[transition-state theory on optB88-vdW//r2SCAN+rVV10] bare Ru(0001) surface, reaction HfCl4 → HfCl3* + Cl* at a full inhibitor layer of CF3COOH (bound by CF3COOH → C2O2F3* + ½ H2; 6.3 per nm²), less one molecule per cell,, 1.57 nm² cell, gas at 10 Pa (remark: not checked against measurements; from a constrained structure, not a true saddle; includes a rearrangement of the surface; the inhibitors move aside, over an unknown barrier; the top may be a constrained point on the way into the layer; with estimated vibrations): log10 of the net turnover frequency in s⁻¹ at 150 °C, neglecting competing reactions = -7.7, log10 of the net turnover frequency in s⁻¹ at 250 °C, neglecting competing reactions = -6.2, log10 of the net turnover frequency in s⁻¹ at 350 °C, neglecting competing reactions = -6.1
[HSE06] Si, Ni_Si, in its lowest form at each charge (remark: the spin is unsure): thermodynamic transition level ε(-1/-2) relative to the valence band maximum at a hydrostatic volumetric strain of -1.5% = 1.052 eV, thermodynamic transition level ε(-1/-2) relative to the valence band maximum at a hydrostatic volumetric strain of +1.5% = 1.007 eV, thermodynamic transition level (-1/-2) relative to the valence band maximum, uniaxial stress along [110] giving -1% strain, energetically preferred orientation = 0.992 eV, thermodynamic transition level (-1/-2) relative to the valence band maximum, uniaxial stress along [110] giving +1% strain, energetically preferred orientation = 1.019 eV
[B2GP-PLYP-D3(BJ)//ωB97X-D3(BJ)] the gas-phase dissociative electron attachment e⁻ + TiCp(NH2)3 → TiCp(NH2)2⁻ + NH2 (remark: not checked against measurements): reaction threshold energy from thermochemistry at 0 K = 3.43 eV
[LAK on r2SCAN geometries] a-InGaZnO4 (cooling rate 3 K/ps), In atom (bonded to 4 O and 1 H; to 5 O without the defect; 1.35 Å from the defect) at an O vacancy holding one H (charge -1; as H on metal; the missing O was bonded to 2 In, 1 Ga and 1 Zn; nearest metals In at 1.3 Å, In at 2.1 Å, Ga at 2.3 Å, Zn at 2.7 Å and Ga at 3.4 Å) (remark: such values missed their lab check, which had only other elements; a learned potential made the glass; metals trap two of the electrons, and in HSE06 such forms are almost never as stable as charge +1): ¹¹⁵In quadrupole coupling C_Q (eQV_zz/h) = 266 MHz
[HSE06 on r2SCAN+rVV10 geometries] polar orthorhombic (Pca21) Hf0.5Zr0.5O2 with Mg on 3.12% of the cation sites and compensating vacancies on 1.56% of the O sites, (111) film at 0% biaxial strain, one quasi-random Zr16Hf15MgO63 cell (remark: not checked against measurements): calculated band gap Eg (counting any defect levels) = 5.2 eV
[r2SCAN with spin–orbit coupling + Boltzmann transport with a constant mean free path] Ca3Rh8B6 (space group Fmmm), r2SCAN structure, axes a < b < c (remark: the same calculation in r2SCAN missed its lab check): 1/(e·abs(mean RH)) at 295 K = 1.77 ×10²² cm⁻³, Hall mobility per nm of mean free path at 295 K = 1.63 cm²/Vs
[rev-vdW-DF2] adsorbed AlH(acac) on the mixed Al/Rh-terminated RhAl(110) surface, acac: acetylacetonate: shortest adsorbate-to-substrate Al–Rh bond distance = 2.44 Å, nearest-neighbour distance from adsorbate Al to surface Al = 2.94 Å, shortest adsorbate-to-substrate H–Rh bond distance = 1.67 Å, d_max(C-C) within the adsorbate = 1.49 Å, intra-adsorbate Al–O bond length = 1.83 Å, intra-adsorbate C–O bond length = 1.30 Å
[r2SCAN] amorphous InGaZnO_x (In/Ga/Zn molar ratio 3/1/1), O atom (bonded to 2 In, 1 Ga and 1 Zn; 3.29 Å from the defect) at an O vacancy (charge 0; the missing O was bonded to 2 In and 1 Zn; nearest metals In at 1.7 Å, Zn at 1.8 Å, In at 1.9 Å, In at 3.3 Å and Zn at 3.3 Å) (remark: such values missed their lab check; a learned potential made the glass; it may ionize in a larger cell; includes a lasting rearrangement of the glass): ¹⁷O QCC (C_Q) = -2.48 MHz, EFG asymmetry parameter η = 0.61
[HSE06 on r2SCAN geometries] amorphous InGaZnO_x (In/Ga/Zn molar ratio 4/1/1), In atom (bonded to 6 O; 3.90 Å from the defect) at an O vacancy holding one H (charge +1; as H on metal; the missing O was bonded to 2 In, 1 Ga and 1 Zn; nearest metals Ga at 2.0 Å, Zn at 2.2 Å, In at 2.4 Å, In at 2.6 Å and In at 2.8 Å) (remark: such values missed their lab check, which had only other elements; a learned potential made the glass): ¹¹⁵In quadrupole coupling C_Q (eQV_zz/h) = 196 MHz
[RPBE//rev-vdW-DF2] elementary step SiH3Br* + * → SiH3* + Br* on W(110) (remark: not checked against measurements): reaction energy at infinite separation of the adsorbed species = -0.78 eV
[HSE06] alpha-Al2O3 (space group R-3c), interstitial Co, net spin 0 μB at charge +3 and 1 μB at charge +2, in a metastable form at charge +2 (remark: such values missed their lab check): photoluminescence linewidth at 0 K for recombination of a conduction-band electron with the defect in charge state +3 = 0.83 eV
[ωB97M-V/SMD//B3LYP-D4] transition state 2 of the aqueous-phase GaCl2(H2O)-AsH2 + HF reaction (Ga–As scission, cluster model of GaAs), 3 further explicit waters, etchant at 1 mol/L, a path on which the metal first binds the new group; at this point: H transfer: Wiberg bond order (WBO) of the gallium–arsenic bond to the leaving group = 0.83, IAO partial charge of the central Ga = 0.86 e, partial charge on the leaving arsenic from intrinsic atomic orbital analysis = 0.21 e